First-principles data

With r2SCAN+rVV10, we obtain for the band of the N-C stretch of CH3 bonded to N (mixed with the C-C stretch of CH3 bonded to C; the 3rd highest in wavenumber of 3 such; 3 modes per cell) at the reacting site after the step Hf(NEtMe)4 → Hf(NEtMe)3* + NEtMe* on unpassivated Ge(100) reconstructed into asymmetric dimers with p(2×2) periodicity (in-plane cell area of 1.3 nm²) (remark: the product may have lower forms) a harmonic wavenumber of the band's lowest mode of 983 cm-1 and a harmonic wavenumber of the band's highest mode of 1012 cm-1.
Calculations on the band of the antisymmetric N-C stretch of CH3 bonded to N (3 modes per cell) at the reacting site after the step B-O-H* + Hf(NMe2)4 → B-O-Hf(NMe2)3* + HNMe2 (earlier: BCl3 binds at O-H and loses Cl as HCl, then H2O replaces the grafted group's Cl with OH, releasing HCl (twice)) on α-cristobalite SiO2(101) with 4.9 single silanols per nm² (1.6 nm² cell) with r2SCAN+rVV10 (remark: such values missed their lab check in r2SCAN+rVV10; the product may have lower forms) yield a harmonic wavenumber of the band's lowest mode of 1156 cm-1 and a harmonic wavenumber of the band's highest mode of 1168 cm-1.
With r2SCAN+rVV10, we obtain for the band of the skeletal bend at Al bonded to four O (the lower in wavenumber of 2 such; 4 modes per cell) at the reacting site after the step O-AlMe(OiPr)* + H2O → O-Al(OH)(OiPr)* + CH4 (earlier: AlMe2(OiPr) monomer binds at O-H and loses Me as CH4) on a-InGaZnO4 (6.9 OH/nm²) (in-plane cell area of 1.2 nm²) (remark: such values missed their lab check in r2SCAN+rVV10; one small patch, and a learned potential made the glass; the product may have lower forms) a harmonic wavenumber of the band's lowest mode of 427 cm-1, a harmonic wavenumber of the band's highest mode of 462 cm-1, a harmonic wavenumber (as seen by a field normal to the surface) of 443 cm-1 and a harmonic wavenumber (as seen by a field parallel to the surface) of 448 cm-1.
With r2SCAN+rVV10, we obtain for the band of the skeletal bend at CH bonded to two C and Ru (mixed with the antisymmetric Ru-C stretch of CH bonded to two C and Ru; the 3rd highest in wavenumber of 4 such; 2 modes per cell) at the reacting site after the step RuCp2 → C10H9Ru* + H* (RuCp2 dissociates at a C-H bond of a ring) on bare Ru(0001) (1.0 nm² cell) (remark: such values missed their lab check in r2SCAN+rVV10; the product may have lower forms) a harmonic wavenumber of the band's lowest mode of 606 cm-1 and a harmonic wavenumber of the band's highest mode of 612 cm-1.
With r2SCAN+rVV10, we obtain for the band of the bend of CH bonded to two C and W (mixed with the C-N stretch of NH bonded to C and two W; the 2nd highest in wavenumber of 7 such; 2 modes per cell) at the reacting site after the step aniline → NHPh* + H* (aniline dissociates at a bond to H) on bare tungsten (110) substrate (in-plane cell area of 1.1 nm²) (remark: such values missed their lab check in r2SCAN+rVV10; the product may have lower forms) a harmonic wavenumber of the band's lowest mode of 1112 cm-1 and a harmonic wavenumber of the band's highest mode of 1116 cm-1.
With r2SCAN+rVV10, we obtain for the band of the symmetric C-H stretch of CH3 bonded to Si (3 modes per cell) at the reacting site after the step O-H* + SiMe3(NMe2) → O-SiMe3* + HNMe2 on Si(111) with a full monolayer of OH groups in on-top sites (in-plane cell area of 1.2 nm²) (remark: an idealized termination; the product may have lower forms) a harmonic wavenumber of the band's lowest mode of 3000 cm-1, a harmonic wavenumber of the band's highest mode of 3017 cm-1, a harmonic wavenumber (as seen by a field normal to the surface) of 3015 cm-1 and a harmonic wavenumber (as seen by a field parallel to the surface) of 3007 cm-1.
With r2SCAN+rVV10, we obtain for the band of the antisymmetric deformation of CH3 bonded to N (mixed with the umbrella of CH3 bonded to N; 12 modes per cell) at the reacting site after the step O-H* + Hf(NMe2)4 → O-Hf(NMe2)3* + HNMe2 on 4H-SiC(0001), with one OH on each top Si atom (1.0 nm² cell) (remark: an idealized termination; the product may have lower forms) a harmonic wavenumber of the band's lowest mode of 1446 cm-1 and a harmonic wavenumber of the band's highest mode of 1513 cm-1.
With r2SCAN+rVV10, we obtain for the band of the bend of OH bonded to three Mg (mixed with the bend of OH bonded to Hf and three Mg; the 4th highest in wavenumber of 4 such; 6 modes per cell) at the reacting site after the step O-H* + Hf(NMe2)4 → O-Hf(NMe2)3* + HNMe2 on hydroxylated MgO(111), with 13.1 bridging OH per nm² (0.9 nm² cell) (remark: such values missed their lab check in r2SCAN+rVV10; the product may have lower forms; less sure, as it couples to atoms that were held) a harmonic wavenumber of the band's lowest mode of 562 cm-1, a harmonic wavenumber of the band's highest mode of 656 cm-1, a harmonic wavenumber (as seen by a field normal to the surface) of 572 cm-1 and a harmonic wavenumber (as seen by a field parallel to the surface) of 607 cm-1.